Simulation summary

crystal	symmetry	system	method	relative energy vs. the P-6m2 ordering with 30% heteroatomic pairs [meV atom⁻¹]
ordered GaTe0.5Se0.5	P-6m2, hexagonal	P-6m2 ordered phase, 35% dissimilar pairs	PET-MAD-S 1.6+D3(BJ) (machine-learned potential)	1.288